Calculated properties

| Crystal | Symmetry | System | Functional | Remark | Result |
|---|---|---|---|---|---|
| baddeleyite (ZrO2) | - | hafnium substituting for zirconium next to niobium substituting for zirconium, charge -1, spin 1, about C1 symmetry, nucleus: Zr with 7 O at 2.07 to 2.26 Å, 3.43 Å from the atom with the most spin | r2SCAN on HSE06 geometries | not checked against measurements | quadrupole coupling eQVzz/h of ⁹¹Zr -20.8 MHz |
| α-Ga2O3 (R-3c) with Hf on 3.12% of the Ga sites (1.3×10²¹ cm⁻³) | - | periodic array of neutral dopants, at the undoped r2SCAN lattice, no spin-orbit coupling | r2SCAN | not checked against measurements | number of free electrons per dopant 1 |
| alpha-GaN | - | silicon substituting for gallium next to a hydrogen interstitial defect, N↑ − N↓ equivalent to 1 μB at q = +1 and 0 μB at q = 0 | r2SCAN | one charge is never the lowest (negative U); the pair isn't bound at some charges; such energies were too low in their lab check | vertical emission energy if radiative (electron capture at charge +1) 0.42 eV; vertical photoionization energy (hole release from charge +1) 1.95 eV |
| the reaction CHC(O)CHC(O)O* → CC(O)CHC(O)O* + H* on Pt(111) | - | - | r2SCAN+rVV10//rev-vdW-DF2 | not checked against measurements | reaction energy (each species adsorbed separately) -0.06 eV |
| tetragonal (P42/nmc) Hf0.5Zr0.5O2 with Ga on 3.12% of the cation sites and F on 1.56% of the anion sites | - | stress-free, one quasi-random Zr16Hf15GaO63F cell | r2SCAN | not checked against measurements; the tetragonal cell is distorted, and is tetragonal only on average | mean optical permittivity 4.80 |
| alpha-Al2O3 | No. 167 | gallium substituting for aluminum next to yttrium substituting for aluminum, lowest-energy configuration for each charge state | DD-r2SCAN | not checked against measurements | relaxation volume (charge 0) 15.9 Å³; slope of the formation energy with tensile biaxial strain in the (001) plane (charge 0) -552 meV/%; slope of the formation energy with tensile strain under uniaxial stress along [100] (charge 0) -195 meV/% |
| HCl-induced splitting of In(OH)2(H2O)-AsH2 (InAs model cluster) at its In–As bond under aqueous conditions | - | explicit solvation by 3 extra waters, 1 molar etchant in preassociated form, bond from metal to entering group formed first | DLPNO-CCSD(T)/CBS//B3LYP-D4 plus ωB97M-V/SMD solvation | this method missed its lab check; in ωB97M-V/SMD it lies below a neighboring minimum, so is no barrier from that side; includes the metal's uptake of water; the metal may hold too few waters | Gibbs energy of the third transition state relative to the separated reactants (In-As breaks, 25 °C) -25.6 kJ/mol |
| a-InGaO (In:Ga = 1:1) | - | O atom (bonded to 3 In and 1 Ga; 3.34 Å from the defect) at an O vacancy (charge 0; the missing O was bonded to 1 In and 2 Ga; nearest metals Ga at 1.5 Å, In at 1.6 Å, Ga at 2.6 Å, Ga at 3.3 Å and In at 3.4 Å) | r2SCAN | such values missed their lab check; a learned potential made the glass | quadrupole coupling C_Q of ¹⁷O 1.72 MHz; field-gradient asymmetry η 0.52 |
| NH2 on ruthenium(10-15) with a chd precoverage of 1.2 per nm² | - | 1.69 nm² cell, chd: 1,3-cyclohexadiene | optB88-vdW//rev-vdW-DF2 | the same calculation in rev-vdW-DF2 missed its lab check on clean surfaces | formation energy (against NH3(g) and H2(g)) -1.12 eV |
| Be-Hf codoped zincblende GaN with 4.17% and 4.17% of the cations replaced, respectively | - | stress-free, Ga44Be2Hf2N48 SQS supercell, one configuration | r2SCAN+rVV10 | not checked against measurements | lattice constant a 4.489 Å |
| fluorinated m-HfO2(-111) slab with 18.3 F atoms per nm² of surface | - | C atom (bonded to H and 2 C, and to Hf of the surface) of intact adsorbed MgCp2, at a coverage of 0.76/nm² | r2SCAN ΔSCF on r2SCAN+rVV10 geometries | not checked against measurements; the surface is metastable, as it has a lower form; partly dissociated, with a bond stretched by over 18%; a bond of the surface opens | core-level C 1s binding-energy shift (relative to C bonded to H, 2 C and Mg in gaseous MgCp2) 1.26 eV; initial-state part of the C 1s shift (relative to C bonded to H, 2 C and Mg in gaseous MgCp2) 2.41 eV; final-state (screening) part of the C 1s shift (relative to C bonded to H, 2 C and Mg in gaseous MgCp2) -1.15 eV |
| aqueous Si-Ge oxidation by CH3CO3H (SiGe cluster model: SiF3-Ge(SiH3)3) | - | 3 more waters included explicitly, 1 mol dm⁻³ etchant, oxidation proceeds stepwise | r2SCAN-D4/SMD//B3LYP-D4 | this method missed its lab check | Gibbs energy of the reactant complex relative to the separated reactants (25 °C) 25.4 kJ/mol; Gibbs energy of the first transition state relative to the separated reactants (Si-O forms and H transfer, 25 °C) 22.8 kJ/mol; Gibbs energy of the first intermediate relative to the separated reactants (adduct, 25 °C) 5.1 kJ/mol; Gibbs energy of the second transition state relative to the separated reactants (Si-O forms, 25 °C) 34.5 kJ/mol; Gibbs energy of the second intermediate relative to the separated reactants (adduct, 25 °C) 3.3 kJ/mol; Gibbs energy of the third transition state relative to the separated reactants (Ge-O forms, Si-Ge breaks and O-O breaks, 25 °C) -1.0 kJ/mol |
| reaction ZrCp2Cl2* + Al(N(CH3)2)2* → ZrCp2Cl* + Al(N(CH3)2)2Cl* on Al-terminated D023-ZrAl3(110) | - | - | RPBE//rev-vdW-DF2 | - | activation barrier from the separately adsorbed reactants 1.15 eV |
| β-Si3N4 | No. 176 | technetium substituting for silicon, net spin moment: 0 μB for charge -3, 1 μB for charge -4, metastable defect configuration for charge -4 | HISS | one charge is never the lowest (negative U); an unsure charge correction | mass-weighted displacement ΔQ between the charge states (-3/-4) 2.87 amu^½ Å; largest displacement of an atom between the charge states (-3/-4) 0.27 Å |
| clean C54-TiSi2(001) | - | surface Si atom (bonded to 3 Si and 4 Ti, and to Si of the adsorbate; 0.1 Å above the adsorbate-free surface's top heavy atom) beside reacted SiMeCl3 (split into CH3Cl2Si (on Si and Ti) and Cl (on Ti)), at a coverage of 0.64/nm² | r2SCAN+rVV10 | the thin slab distorts; the surface is metastable, as it has a lower form; other products may be lower | shortest bond length Si-Si 2.55 Å; longest bond length Si-Si 2.62 Å; shortest bond length Si-Ti 2.63 Å; longest bond length Si-Ti 2.95 Å; bond length Si-Si (to the adsorbate) 2.36 Å |
| TiO2 | No. 136 | rutile-type, [001] uniaxial tension, all other stress components relaxed | r2SCAN | past the first instability in r2SCAN | transverse strain (along [100], at 15% tensile strain) -4.6 %; transverse strain (along [100], at 17.5% tensile strain) -5.1 %; transverse strain (along [100], at 20% tensile strain) -5.6 %; transverse strain (along [100], at 22.5% tensile strain) -6.1 %; transverse strain (along [100], at 25% tensile strain) -6.5 %; transverse strain (along [100], at 27.5% tensile strain) -6.9 % |
| clean GaP(110) surface | - | etch step PF3(g) → F (on 1 Ga) + PF2 (on 1 P) (PF3 breaking its P-F bond), 1.25 nm² surface cell | transition-state theory on HSE06-D3(BJ)//r2SCAN+rVV10 | not checked against measurements | log10 of the rate of crossing the barrier in s⁻¹ (from the gas at 1 Torr, per free site, 25 °C) -0.8; log10 of the rate of crossing the barrier in s⁻¹ (from the gas at 1 Torr, per free site, 250 °C) 0.0; log10 of the rate of crossing the barrier in s⁻¹ (from the gas at 1 Torr, per free site, 600 °C) 0.6; log10 of the rate constant of crossing the barrier in s⁻¹ (from the adsorbed state, 25 °C) 1.5; log10 of the rate constant of crossing the barrier in s⁻¹ (from the adsorbed state, 250 °C) 6.0; log10 of the rate constant of crossing the barrier in s⁻¹ (from the adsorbed state, 600 °C) 8.4 |
| gallium adatom on molybdenum (110) | - | - | r2SCAN+rVV10 | this method missed its lab check on metal adatoms | adsorption energy from the free atom (negative if bound) -3.816 eV |
| reaction AlH(CH3)2* → AlH(CH3)* + CH3* on Al/Ni-terminated NiAl(110) precovered with 7.5 Cl per nm² | - | surface cell area 0.94 nm² | harmonic transition-state theory on r2SCAN+rVV10//rev-vdW-DF2 | the same calculation in rev-vdW-DF2 missed its lab check on clean surfaces' barriers | log10 of the backward rate constant in s⁻¹ (300 °C, per site at unit coverages) 4.7; log10 of the reaction probability per collision from the gas (300 °C, if the layer doesn't block it) 0.0 |
| Ir(cyclo[CCH2CH2CHCHCH2CH2CH])(MeCp) adsorbed on Ir(100) | - | - | rev-vdW-DF2 | an adsorbate's ring lies on the surface, and has nearly left its metal | net Bader charge on the adsorbate 0.00 e; work function change on adsorption (one adsorbate per 1.86 nm²) -1.28 eV; highest harmonic wavenumber of the adsorbate 3034 cm-1 |
| vitreous Hf2Si2O5N2 | - | reaction Si-O + NH3 → Si-NH2 + H-O of one molecule with one Si-O bond, single bond site chosen for a low-lying transition state (Si–O, 1.61 Å), Si attacked with 3 O and 1 N bonded, O leaving with 1 Si and 1 Hf bonded at 166° to the bond | r2SCAN on r2SCAN+rVV10 geometries | barely checked against measurements; a learned potential made the glass; other bonds change too; probably about 0.2 eV too low, to judge by coupled cluster on molecules; the search is unsure in glasses with a metal; the highest of 2 saddles; the attacked bond doesn't fully break; a higher saddle may lie on the way | transition-state energy (relative to the free gas and the empty glass) 0.85 eV |
| gas-phase ion-pair formation e⁻ + ScCl2(NHtBu) → ScCl2⁻ + NHtBu⁺ (rearranged) + e⁻ | - | - | CCSD(T)//ωB97X-D3(BJ) | not checked against measurements; spin-contaminated | thermochemical threshold energy at 0 K 7.89 eV |
| pristine (111) facet of Rh | - | ordered monolayer of the amine C6H7N (R-NH2 → RNH2*, R = phenyl), coverage 4.02 molecules nm⁻², 2 per surface cell | rev-vdW-DF2 | not checked against measurements | reaction energy per molecule (from the uncoated surface and the gas, negative if favourable) -1.16 eV; reaction energy per area (from the uncoated surface and the gas, negative if favourable) -4.7 eV/nm²; work function of the uncoated surface 5.45 eV |
| C on O's site near the interface of amorphous Al2O3 on β-Ga2O3(-201) | - | 0.8 Å inside β-phase Ga2O3 from interface #1 | TASK | one site in one model; includes a wider rearrangement of the stack; the same calculation in HSE06 missed its lab check | transition level above valence band of β-Ga2O3 (+4/0) 2.12 eV |
| Cu | No. 225 | cobalt impurity atom on the (111) facet, unreconstructed vicinal (557), step type: A (close-packed, square microfacet), terrace width: 12.4 Å, coverage: 1 Co/7.6 Å of step | RPBE on rescaled PBEsol geometries | the same calculation in r2SCAN+rVV10 missed its lab check; the binding is too near zero to tell its sign | binding energy to the step (from its best terrace site to its best step site, positive if it gathers at steps) 0.05 eV; change in the step energy per length (on moving the Co from the terrace to the step) -6 meV/Å; log10 of the ratio of its best step site's occupancy to its best terrace site's (dilute Boltzmann estimate at 25 °C) 0.8; log10 of the ratio of its best step site's occupancy to its best terrace site's (dilute Boltzmann estimate at 200 °C) 0.5; log10 of the ratio of its best step site's occupancy to its best terrace site's (dilute Boltzmann estimate at 400 °C) 0.4 |
| 5-atom Fe cluster on the bare TaC(100) surface | - | unreacted with the surface | r2SCAN+rVV10 | this method missed its lab check; its magnetic state differs between methods | energy of the heaped or upright form less the flat-lying form -0.16 eV |
| zinc-blende GaAs | - | selenium substituting for arsenic next to the gallium vacancy, charge -1, spin 1/2, about Cs symmetry, nucleus: As with 4 Ga at 2.45 to 2.47 Å, 4.15 Å from the atom with the most spin, mean of 2 alike | HSE06 | probably depends on the cell's size | net spin on the atom (in its Voronoi cell) 0.024 electrons; net s spin on the atom (in its PAW sphere) 0.001 electrons; net p spin on the atom (in its PAW sphere) 0.015 electrons |
| aqueous conversion of [WO2(C6H5O3)(OH)2]⁻ (distorted octahedral, singlet, ligand bound by 1 carbonyl O and 1 phenolic O) to [WO3(C6H5O3)]⁻ (trigonal bipyramidal, singlet, ligand bound by 1 carbonyl O and 1 phenolic O) | - | balanced by liquid water; ligand, in any protonation state: maltolate | PBE0-D3(BJ)/SMD//B3LYP-D4 with no outer waters | not checked against measurements | standard Gibbs energy change at 25 °C -0.5 kJ/mol |
| hydroxylated α-cristobalite SiO2(101) (single silanols, 4.9 OH/nm²) | - | band of the Hf-O stretch of OH bonded to Hf (mixed with the motion of the slab's own bonds; the highest in wavenumber of 3 such; one mode per cell) at the reacting site before the step Hf-O-H* + InMe3 → Hf-O-InMe2* + CH4 (earlier: HfCl4 binds at O-H and loses Cl as HCl, then H2O replaces the grafted group's Cl with OH, releasing HCl (three times)), cell area 1.6 nm² | PBEsol | not checked against measurements; less sure, as it couples to atoms that were held | infrared intensity (per cell, field normal to the surface) 63 km/mol |
| CuAu-I ordered InGaAs2 | P-4m2 | Pd on Ga's site, In and Ga in alternate (001) planes (the real alloy is mostly random), charge -1, atom: Ga with 4 As at 2.42 to 2.49 Å, 4.3 Å from the defect | HSE06 ΔSCF on r2SCAN geometries | such values missed their lab check, which had only other elements; one k-point can split like atoms by about 0.3 eV | core-level Ga 2p binding-energy shift (relative to the perfect crystal) -0.40 eV |
| 180° wall with an (010) wall plane in the polar o-phase (Pca2_1) of Hf0.857Y0.071Nb0.071O2 | - | phase flip of the tetragonal pattern, polar layers coincident across the wall, Pbca-like local stacking, a single random decoration of 168 lattice sites | LDA on r2SCAN+rVV10 geometries | not checked against measurements | wall energy -45 mJ/m²; mean barrier for the wall to move one step, held flat (with oxygen crossing the cation plane) 281 mJ/m² |
| a-InZnO (In:Zn = 2:1) | - | H atom (of a hydroxyl; nearest O at 0.983 and 1.95 Å; its O has In at 2.22 Å (which has 6 O), In at 2.25 Å (6 O), In at 2.37 Å (6 O)) at interstitial H (charge +1; as a hydroxyl; nearest metals In at 2.7 Å, In at 2.8 Å, Zn at 2.8 Å, In at 2.9 Å and In at 3.1 Å) | HSE06 on r2SCAN geometries | such values missed their lab check, which had only other elements; a learned potential made the glass | quadrupole coupling C_Q of ²H 0.244 MHz; field-gradient asymmetry η 0.03 |